1. interstitial B at the coincidence interface of C54 TiSi2(001) with N-terminated wurtzite AlN(000-1), one solute atom per 0.79 nm², matched at 4:9 surface cells, rotated by 0.1°, AlN strained by 2.5% and 1.9%, with a the shortest axis and c the longest: DFT-PBEsol (remark: not checked against measurements; an idealized interface, with no sites tried inside the AlN) most negative segregation energy from an interstitial site in bulk TiSi₂ (negative if segregation is favoured) -1.78 eV